According to r2SCAN + T-matrix and Boltzmann transport, Er on Zn's site in wurtzite ZnO in P63mc (charge +1, no free-carrier scattering, 1e20 defects/cm³) (remark: this method missed its lab check on dopants that give free carriers) has a ⟨τ_ph-def⁻¹⟩ at 1.5 THz (mass difference only) of 4.8 ns⁻¹, a ⟨τ_ph-def⁻¹⟩ at 2 THz (mass difference only) of 37 ns⁻¹, a ⟨τ_ph-def⁻¹⟩ at 3 THz (mass difference only) of 29 ns⁻¹ and a ⟨τ_ph-def⁻¹⟩ at 4 THz (mass difference only) of 24 ns⁻¹.
According to HSE06-D3(BJ)//r2SCAN+rVV10, tricarbonyl(trimethylenemethane)ruthenium adsorbed on a full inhibitor layer of (tert-butyl)(dimethylamino)dimethylsilane (bound by SiMe2(tBu)(NMe2) + H* → SiC6H15* + C2H7N; 2.1 per nm²) on OH-terminated amorphous SiO2 (4.1 OH nm⁻²) (cell footprint 1.45 nm²) (remark: not checked against measurements; one patch of a glass that a learned potential made; the slab has a lower form) has a non-dissociative adsorption energy (negative if bound) of -0.69 eV.
According to HSE06, interstitial N2 in amorphous Ga-Zn-O (Ga:Zn = 1:5) (void-adjacent site average, E_F = E_CBM, vs. N2(g)) (remark: a learned potential made the glass; not checked against measurements; without dispersion) has an E_f (q = 0) of 1.13 eV.
According to r2SCAN+rVV10, wurtzite-type Zn0.67Mg0.33O containing La at 12.5% of cation sites and charge-balancing cation vacancies at 6.25% of cation sites (zero pressure, one Zn23Mg16La6O48 SQS) has an effective coordination number of O of 3.6 and a mean bond length of oxygen atoms of 2.001 angstrom.
According to rev-vdW-DF2, Ti in place of one Ru atom 4.2 Å below the Al/Ru-terminated RuAl(110) surface has a Ti z-coordinate relative to the top atoms of the clean slab (positive towards vacuum) of -4.05 angstrom, a Ti displacement from the ideal lattice site of 0.17 angstrom, a nearest Ti–Ru separation of 2.69 angstrom, a nearest Ti–Al separation of 2.69 angstrom, a Bader net atomic charge Q(Ti) of 1.09 e and a maximum host-atom displacement of 0.25 angstrom.
According to r2SCAN-D4/SMD//B3LYP-D4, the aqueous cleavage of the Zn-O bond of Zn(OH)(H2O)2-OGa(OH)2(H2O) (a cluster model of an oxide of In, Ga, Zn or Sn, such as IGZO or ITO) by F⁻ (microsolvated by 3 extra waters, 1 mol/L etchant, metal binds the entering ligand first) (remark: this method missed its lab check; the metal has fewer neighbors than in many solids, so may react far more easily than its film; the metal may hold too few waters; ωB97M-V's barriers on metals are below measured ones; forms with a further bridge, which can be much lower, were left out) has a ΔG‡(25 °C, largest rise from reactants or any earlier minimum) of 28.1 kJ/mol and a log₁₀(k_TST/s⁻¹) per bond (25 °C, [etchant] = 1 M) of 7.9.
According to PBE0-D3(BJ)//ωB97X-D3(BJ), the gas-phase dissociative electron attachment e⁻ + HfCp2F → HfCpF⁻ + Cp (remark: not checked against measurements) has a thermochemical threshold at 0 K of 3.92 eV.
At the PBEsol + a wind-force scattering model level, the jump of one host Si atom into a neighboring Si vacancy in tetragonal diplatinum silicide in I4/mmm (migration path of 4.08 Å, initial-to-final site vector (-0.5, 0.5, -0.5) in crystal coordinates) (remark: the same calculation in r2SCAN missed its lab check; the calculated sign isn't robust; its sign is often wrong in transition metals; the jump passes through an intermediate minimum) shows an electron-wind coefficient K = Z*_wind ρ for current along the jump (negative for a push along the electron flow) of 17 micro-ohm cm.
According to CCSD(T)//ωB97X-D3(BJ), the gas-phase dissociation SiH2(NiPr2) → SiH2 + NiPr2 (remark: not checked against measurements) has a bond dissociation energy (BDE) at 0 K of 2.90 eV.
At the HSE06 on r2SCAN+rVV10 geometries level, Ge-doped polar orthorhombic Hf0.5Zr0.5O2 (Pca2₁) with Ge on 6.25% of cation sites ((001) film, -2% biaxial strain, Hf15Zr15Ge2O64 SQS cell, homogeneous polarization switching with polar and spacer layers interchanged) (remark: not checked against measurements) shows an energy barrier for polarization reversal of 38.1 meV per formula unit.
At the r2SCAN+rVV10 level, one N2 molecule in Si44N62H26 model of a-SiN:H with 20% hydrogen content (remark: not checked against measurements; the glass is a bond-switching model; for the intact gas, which may also react with the glass) shows a median permeation barrier over 5 cells (highest point on the lowest-barrier path through the glass, relative to the free gas) of 2.88 eV, an activation energy for permeation with ZPE correction (peak of the most favourable route through the glass, measured from the free gas, median across 5 cells) of 2.95 eV, a median diffusion barrier over 5 cells (highest point on the lowest-barrier path through the glass, relative to the lowest-energy site) of 2.45 eV and a diffusion activation barrier E_D with zero-point vibrational energy (deepest well to the highest point on the easiest path through the amorphous matrix, median for 5 cells) of 2.46 eV.
At the PBEsol ΔSCF on r2SCAN geometries level, an arsenic dopant on a silicon site complexed with the carbon self-interstitial (As_Si–C_i) in 4H-silicon carbide (4H polytype, charge -1, on the Si site with 4 C at 1.89 to 1.90 Å, atom: Si with 5 C at 1.86 to 1.96 Å, 2.0 Å from the defect) (remark: such values missed their lab check; the frozen core may make Si's shifts 10 to 20% too large) shows a Si 2p binding energy shift with respect to the corresponding site in the pristine bulk of -0.65 eV and a Si 2p core-level shift with respect to the site-averaged pristine bulk value of -0.63 eV.
At the r2SCAN level, Sc-doped wurtzite AlN with Sc on 16.7% of cation sites ((0001) film, in-plane biaxial strain +1%, a single quasi-random Al40Sc8N48 configuration) (remark: not checked against measurements) shows a κ_⊥ (static, perpendicular to c, fixed strain) of 8.80 and a static dielectric constant along c at fixed strain of 11.40.
At the r2SCAN+rVV10 level, surface-hydroxylated hexagonal La2O3(0001) with a rearranged, OH-bearing structure, after adsorption of 6.7 × 10¹⁴ HCl molecules/cm² (simulation cell with a 1.20 nm² cross-section parallel to the surface) (remark: a rebuilt layer, which a real surface needn't reach) shows an average Bader charge, before surface modification, on surface La atoms that receive 1 added Cl of 2.13 e, an average Bader charge on surface La atoms with 1 added Cl, after surface modification of 2.12 e, a mean La–O back-bond length before modification, for back bonds that stay intact, surface La bonded to 1 of the added Cl of 2.497 angstrom and a d_bb(La–O), mean over intact back bonds, after modification, surface La bonded to 1 added Cl of 2.456 angstrom.
According to ωB97M-V//PBE0-D3(BJ), the gas-phase reaction HfI4 + NH3 → HfI3(NH2) + HI (remark: not checked against measurements) has a reaction enthalpy ΔH_r at T = 298 K of 52.9 kJ/mol, a reaction free energy at 298 K and 1 bar of 39 kJ/mol, a reaction free energy at 500 K and 1 bar of 28 kJ/mol and a reaction free energy at 700 K and 1 bar of 16 kJ/mol.
According to rev-vdW-DF2, one carbon atom incorporated on the niobium sublattice of NbSi2 at 4.1 Å below the silicon-terminated (10-12) face (structural relaxation displaces carbon from the site) (remark: this method missed its lab check on pure metals) has a reaction energy for C substitution on the Nb site, consuming CH4(g) and producing 2 H2(g) and Nb(s) of 6.80 eV.